DFT results

We ran r²SCAN+rVV10 on NaMnBi [#129] and found that its mh* along the heaviest direction is 3.42 m₀, its VB1–VB2 splitting at the VBM is 0.00 eV, its closest approach in energy of the next band to the lowest conduction band in the vicinity of the CBM is 0.00 eV and its closest approach in energy of the top valence band to the next lower band around the VBM is 0.00 eV.
When LiMgBO3 [#15] is calculated with r2SCAN meta-GGA, the mh* along the heaviest direction is 15.03 m₀, the VB1–VB2 splitting at the VBM is 0.33 eV, the closest approach in energy of the next band to the lowest conduction band in the vicinity of the CBM is 1.64 eV, the closest approach in energy of the top valence band to the next lower band around the VBM is 0.04 eV, the absolute CBM offset between spin channels is 0.00 eV and the abs(Ev↑ − Ev↓) is 0.00 eV.
We ran r2SCAN meta-GGA on BaCdS2 [#62] and found that its mh* along the heaviest direction is 15.97 m₀, its VB1–VB2 splitting at the VBM is 0.05 eV, its min[E_CB2(k) − E_CB1(k)] for k near the CBM is 0.27 eV and its closest approach in energy of the top valence band to the next lower band around the VBM is 0.00 eV.
When beta-SnSe [Cmcm] is calculated with r2SCAN meta-GGA, the mh* along the heaviest direction is 0.48 m₀, the VB1–VB2 splitting at the VBM is 1.10 eV, the closest approach in energy of the next band to the lowest conduction band in the vicinity of the CBM is 2.19 eV, the closest approach in energy of the top valence band to the next lower band around the VBM is 0.96 eV and the average in-plane hole effective mass (r2SCAN) is 0.09 m₀. When SnSe (orthorhombic, Pnma) is measured, the hole mass is 0.15 m_e (density-of-states).
When pyrochlore Lu2Sn2O7 is calculated with r2SCAN meta-GGA, the mh* along the heaviest direction is 1.91 m₀, the VB1–VB2 splitting at the VBM is 0.00 eV, the closest approach in energy of the next band to the lowest conduction band in the vicinity of the CBM is 1.97 eV, the closest approach in energy of the top valence band to the next lower band around the VBM is 0.00 eV, the absolute CBM offset between spin channels is 0.00 eV and the abs(Ev↑ − Ev↓) is 0.00 eV.
When rock-salt BaO [Fm-3m] is calculated with r2SCAN meta-GGA, the mh* along the heaviest direction is 1.05 m₀, the VB1–VB2 splitting at the VBM is 0.23 eV, the closest approach in energy of the next band to the lowest conduction band in the vicinity of the CBM is 4.11 eV and the closest approach in energy of the top valence band to the next lower band around the VBM is 0.14 eV.
We ran r²SCAN+rVV10 on Cs2BiCuBr6 [#225] and found that its mh* along the heaviest direction is 0.48 m₀, its VB1–VB2 splitting at the VBM is 0.36 eV, its closest approach in energy of the next band to the lowest conduction band in the vicinity of the CBM is 2.14 eV, its closest approach in energy of the top valence band to the next lower band around the VBM is 0.27 eV, its max(me*, mh*) over all directions is 0.48 m₀ and its heavier of the conduction- and valence-band DOS masses is 1.35 m₀.
We ran r2SCAN meta-GGA on CaCd2P2 [#164] and found that its mh* along the heaviest direction is 0.58 m₀, its VB1–VB2 splitting at the VBM is 0.00 eV, its closest approach in energy of the next band to the lowest conduction band in the vicinity of the CBM is 0.09 eV, its closest approach in energy of the top valence band to the next lower band around the VBM is 0.00 eV and its average effective mass of the heavier carrier is 0.48 m₀.
When Ba2LaAg5S6 [#12] is calculated with r2SCAN meta-GGA, the mh* along the heaviest direction is 3.48 m₀, the VB1–VB2 splitting at the VBM is 0.39 eV, the closest approach in energy of the next band to the lowest conduction band in the vicinity of the CBM is 0.57 eV and the closest approach in energy of the top valence band to the next lower band around the VBM is 0.23 eV.
We ran r2SCAN meta-GGA on CsBiO2 [C2/c] and found that its mh* along the heaviest direction is 11.38 m₀, its density of states effective mass of holes mdh is 4.12 m₀, its VB1–VB2 splitting at the VBM is 0.79 eV and its closest approach in energy of the top valence band to the next lower band around the VBM is 0.56 eV.
We ran r²SCAN+rVV10 on Ag2CdGeSe4 [I-4] and found that its mh* along the heaviest direction is 0.91 m₀, its VB1–VB2 splitting at the VBM is 0.11 eV, its closest approach in energy of the next band to the lowest conduction band in the vicinity of the CBM is 2.04 eV, its closest approach in energy of the top valence band to the next lower band around the VBM is 0.05 eV and its average effective mass of the heavier carrier is 0.85 m₀.
We ran r²SCAN+rVV10 on InGa2AsP2 [#8] and found that its mh* along the heaviest direction is 1.40 m₀, its VB1–VB2 splitting at the VBM is 0.06 eV, its closest approach in energy of the next band to the lowest conduction band in the vicinity of the CBM is 0.83 eV, its closest approach in energy of the top valence band to the next lower band around the VBM is 0.03 eV, its absolute CBM offset between spin channels is 0.00 eV and its abs(Ev↑ − Ev↓) is 0.00 eV.
We ran r²SCAN+rVV10 on Ga3Te4Cl [#11] and found that its mh* along the heaviest direction is 36.64 m₀, its VB1–VB2 splitting at the VBM is 0.02 eV, its closest approach in energy of the next band to the lowest conduction band in the vicinity of the CBM is 0.22 eV, its closest approach in energy of the top valence band to the next lower band around the VBM is 0.00 eV, its hole effective mass along the lightest in-plane direction is 0.22 m₀ and its maximum-to-minimum intralayer mh* ratio is 7.3.
We ran r²SCAN+rVV10 on CuMnP2S6 [#5] and found that its mh* along the heaviest direction is 4.49 m₀, its VB1–VB2 splitting at the VBM is 0.41 eV, its closest approach in energy of the next band to the lowest conduction band in the vicinity of the CBM is 1.57 eV, its closest approach in energy of the top valence band to the next lower band around the VBM is 0.05 eV, its absolute CBM offset between spin channels is 0.00 eV and its abs(Ev↑ − Ev↓) is 0.00 eV.
When Sr2Cu2CoO2Se2 [#139] is calculated with r2SCAN meta-GGA (remark: or more), the mh* along the heaviest direction is 50 m₀.
We ran r2SCAN meta-GGA on Ba2FeTaO6 [#166] and found that its mh* along the heaviest direction is 1.87 m₀, its VB1–VB2 splitting at the VBM is 0.00 eV, its closest approach in energy of the next band to the lowest conduction band in the vicinity of the CBM is 0.04 eV and its closest approach in energy of the top valence band to the next lower band around the VBM is 0.00 eV.
When scheelite-type PbThV2O8 [#82] is calculated with r2SCAN meta-GGA, the mh* along the heaviest direction is 3.45 m₀, the VB1–VB2 splitting at the VBM is 1.08 eV, the closest approach in energy of the next band to the lowest conduction band in the vicinity of the CBM is 0.17 eV, the closest approach in energy of the top valence band to the next lower band around the VBM is 0.84 eV and the Nv*K* (electrons) is 0.8.
We ran r²SCAN+rVV10 on β-GaSe [P63/mmc] and found that its mh* along the heaviest direction is 1.63 m₀, its VB1–VB2 splitting at the VBM is 1.26 eV, its closest approach in energy of the next band to the lowest conduction band in the vicinity of the CBM is 0.03 eV, its closest approach in energy of the top valence band to the next lower band around the VBM is 1.07 eV and its average in-plane electron effective mass is 0.29 m₀. In experiments on it, the hole mass is 0.8 m_e (hexagonal, in the basal plane).
When ZnAl2S4 [#227] is calculated with r2SCAN meta-GGA, the mh* along the heaviest direction is 0.75 m₀, the VB1–VB2 splitting at the VBM is 0.40 eV, the closest approach in energy of the next band to the lowest conduction band in the vicinity of the CBM is 0.00 eV and the closest approach in energy of the top valence band to the next lower band around the VBM is 0.00 eV.
When CsCdIBr2 [#123] is calculated with r²SCAN+rVV10, the mh* along the heaviest direction is 1.99 m₀, the VB1–VB2 splitting at the VBM is 0.03 eV, the closest approach in energy of the next band to the lowest conduction band in the vicinity of the CBM is 4.21 eV, the closest approach in energy of the top valence band to the next lower band around the VBM is 0.00 eV, the absolute CBM offset between spin channels is 0.00 eV and the abs(Ev↑ − Ev↓) is 0.00 eV.
When LiZnPS4 [#82] is calculated with r2SCAN meta-GGA, the mh* along the heaviest direction is 1.28 m₀, the VB1–VB2 splitting at the VBM is 0.73 eV, the closest approach in energy of the next band to the lowest conduction band in the vicinity of the CBM is 1.11 eV and the closest approach in energy of the top valence band to the next lower band around the VBM is 0.53 eV.
When Ag2MoO4 [Fd-3m] is calculated with r2SCAN meta-GGA, the mh* along the heaviest direction is 3.80 m₀, the VB1–VB2 splitting at the VBM is 0.00 eV, the closest approach in energy of the next band to the lowest conduction band in the vicinity of the CBM is 0.46 eV and the closest approach in energy of the top valence band to the next lower band around the VBM is 0.00 eV.
We ran r2SCAN meta-GGA on TlInS2-III [P63/mmc] and found that its mh* along the heaviest direction is 2.19 m₀, its VB1–VB2 splitting at the VBM is 1.00 eV, its closest approach in energy of the next band to the lowest conduction band in the vicinity of the CBM is 1.00 eV and its closest approach in energy of the top valence band to the next lower band around the VBM is 0.77 eV.
When InSeBr [#160] is calculated with r²SCAN+rVV10, the mh* along the heaviest direction is 36.84 m₀, the VB1–VB2 splitting at the VBM is 0.00 eV, the closest approach in energy of the next band to the lowest conduction band in the vicinity of the CBM is 2.89 eV, the closest approach in energy of the top valence band to the next lower band around the VBM is 0.00 eV and the average in-plane electron effective mass is 0.41 m₀.